{"formula": "a-InGaZnO (In:Ga:Zn = 5:1:6)", "case": "Zn atom (bonded to 5 O; to 4 O without the defect; 2.05 Å from the defect) at an O vacancy holding one H (charge +1; as H on metal; the missing O was bonded to 2 In and 2 Zn; nearest metals Zn at 2.0 Å, In at 2.1 Å, In at 2.1 Å, Ga at 3.7 Å and Ga at 3.7 Å)", "xc": "HSE06 on r²SCAN geometries", "remark": "such values missed their lab check; a learned potential made the glass; includes a lasting rearrangement of the glass", "quadrupole coupling C_Q of ⁶⁷Zn [MHz]": -27.8}
{"formula": "SiO2/Si(001) interface", "case": "Si dangling bond (backed by three Si, a centre of the Pb family) near the interface, 0.9 Å into the Si from interface 1, total charge -1, reaction: Si-H + H in a bond of the channel → bare Si + H2", "xc": "hybrid DFT (HSE06)", "remark": "one path at one site in one model; the bonds that change differ from those named; the reactants have a lower arrangement; this method missed its lab check", "forward barrier [eV]": 0.39, "reaction energy (final less initial state) [eV]": -0.15}
{"formula": "LiF(100) slab", "case": "ligand transfer F* + CH3OH → OCH3* + HF, which hands OCH3 to a top Li atom (originally bonded to 5 F), 1.18 nm² cell", "xc": "r²SCAN+rVV10", "length of the new O-Li bond in the product [Å]": 2.03}
{"formula": "NH2NH adsorbed on Rh(211) precovered with 1.7 acac per nm²", "case": "1.78 nm² cell, acac: acetylacetonate", "xc": "r²SCAN+rVV10//rev-vdW-DF2", "remark": "the same calculation in rev-vdW-DF2 missed its lab check on clean surfaces; the slab's lower magnetic state isn't used", "formation energy (against NH3(g) and H2(g)) [eV]": 0.47}
{"formula": "exit-channel complex of the gas-phase AlH(CH3)2 + O → AlH(CH2)(CH3) + OH abstraction", "case": "triplet", "xc": "PW6B95-D3(BJ)//ωB97X-D3(BJ)", "remark": "not checked against measurements", "enthalpy at 298 K relative to the separated reactants [kJ/mol]": -228.2}
{"formula": "the reaction Ir(MeCp)(chd)* → Ir(chd)* + (MeCp)* on Ir(111) precovered with 5.6 CO per nm²", "case": "1.61 nm² cell, chd: 1,3-cyclohexadiene", "xc": "r²SCAN+rVV10//rev-vdW-DF2", "remark": "the same calculation in rev-vdW-DF2 missed its lab check on clean surfaces' barriers; any barrier to entering the layer is left out; DFT didn't follow the whole path", "energy of the transition state relative to the gas-phase reactant [eV]": -0.43}
{"formula": "atomic H adsorbed on Si-terminated Mo3Si(110) precovered with 6.7 I per nm²", "case": "1.35 nm² cell", "xc": "optB88-vdW//rev-vdW-DF2", "remark": "the same calculation in rev-vdW-DF2 missed its lab check on clean surfaces", "formation energy (against H2(g)) [eV]": 0.01, "change in adsorption energy from the clean surface (positive if weaker) [eV]": 0.03}
{"formula": "reaction Pt(CO)* → Pt* + CO* on Si-terminated PtSi(011) (axes b < a < c) precovered with 15.8 Si per nm²", "case": "1.58 nm² cell", "xc": "r²SCAN+rVV10//rev-vdW-DF2", "remark": "the same calculation in rev-vdW-DF2 missed its lab check on clean surfaces' barriers; the search may have missed a lower arrangement of the layer", "energy of the transition state less that on the clean surface, both relative to the gas [eV]": -0.98}
{"formula": "the aqueous equilibrium [Au(C2H3O2)(H2O)] ⇌ [Au(C2H3O2)(OH)]⁻ + H⁺", "case": "ligand, in any protonation state: acetate", "xc": "LC-ωPBE-D3(BJ)/SMD//B3LYP-D4 with no outer waters and a literature proton hydration energy", "remark": "the same calculation in ωB97M-V/SMD missed its lab check; the method's mean absolute error on like measurements is 4.1 log units", "pKa at 25 °C": 6.3}
{"formula": "reaction Sc(Me-amd)Cp2* → Sc(CH3NC(CH3)NCH2)Cp2* + H* on Al/Sc-terminated Al3Sc(111) precovered with 2.0 Me-amd per nm²", "case": "2.03 nm² cell, Me-amd: N,N'-dimethylacetamidinate", "xc": "optB88-vdW//rev-vdW-DF2", "remark": "the same calculation in rev-vdW-DF2 missed its lab check on clean surfaces' barriers", "activation barrier from the adsorbed reactant [eV]": 1.16, "energy of the transition state relative to the gas-phase reactant [eV]": 0.06}
{"formula": "the reaction SiH2I2* → SiH2I* + I* on Si-terminated tetragonal MoSi2(112) precovered with 1.8 C6H6 per nm²", "case": "1.65 nm² cell", "xc": "RPBE//rev-vdW-DF2", "remark": "the reactant is unbound in this method, so this means little", "activation barrier from the adsorbed reactant [eV]": 0.23}
{"formula": "SiH4 adsorbed on Si-terminated CoSi2(111) precovered with 0.7 iPr-dad per nm²", "case": "1.49 nm² cell, iPr-dad: 1,4-diisopropyl-1,4-diazabutadiene", "xc": "r²SCAN+rVV10//rev-vdW-DF2", "remark": "the same calculation in rev-vdW-DF2 missed its lab check on clean surfaces", "adsorption energy (negative if bound) [eV]": -0.26}